Calculated properties

With r2SCAN+rVV10, we obtain for SrSiO3(11-1) (C2/c)/Ca3V2O8(100) (C2/m) a work of separation of 1.32 J/m², a shortest distance across of 2.23 Å and an interface dipole of -0.316 eV. With r2SCAN+rVV10, we obtain for I41/amd Zr9S2(001) on Fm-3m TiN(100) a work of separation of 2.86 J/m², a shortest distance across of 2.16 Å and a contact potential of 0.822 eV. With r2SCAN+rVV10, we obtain for F-43m GaSb(110) on Pnma GeS(100) a work of separation of 0.284 J/m², a shortest distance across of 3.38 Å and an interface dipole of -0.127 eV. With r2SCAN+rVV10, we obtain for Cd(10-10) (P6_3/mmc)/ZnSe(110) (F-43m) (remark: this method failed a lab check: work of separation) a work of separation of 0.569 J/m². Calculations on Co2MnSi(110) (Fm-3m)/CaSnO3(100) (Pnma) with r2SCAN+rVV10 (remark: this method failed a lab check: work of separation) yield a work of separation of 1.84 J/m². Calculations on GaAs(110) (F-43m)/LaP(100) (Fm-3m) with r2SCAN+rVV10 yield a work of separation of 0.632 J/m², a shortest distance across of 2.38 Å and an interface dipole of 0.785 eV. With r2SCAN+rVV10, we obtain for P63/mmc VP(10-10) on P4/mmm FePt(001) a work of separation of 4.04 J/m², a shortest distance across of 2.21 Å and a contact potential of 0.382 eV. Calculations on ZnO(11-20) (P6_3mc)/Ag2SO4(001) (Fddd), lattice match 2 with r2SCAN+rVV10 yield a work of separation of 0.925 J/m², a shortest distance across of 2.09 Å and an interface dipole of -0.0910 eV. Calculations on Ti2AlN(0001) (P6_3/mmc)/CaZn2As2(0001) (P-3m1) with r2SCAN+rVV10 (remark: this method failed a lab check: work of separation) yield a work of separation of 2.58 J/m². With r2SCAN+rVV10, we obtain for P63/mmc Ti(0001) on P-31m CaSb2O6(10-12), fit 3 (remark: this method failed a lab check: work of separation) a work of separation of 6.38 J/m². Calculations on Fm-3m Rh2P(111) on Ccce AuSn4(001) with r2SCAN+rVV10 yield a work of separation of 2.04 J/m², a shortest distance across of 2.67 Å and a contact potential of 0.368 eV. With r2SCAN+rVV10, we obtain for TaC(100) (Fm-3m)/Ti5Si4(001) (P4_12_12) a work of separation of 2.29 J/m², a shortest distance across of 1.90 Å and a contact potential of 0.112 eV.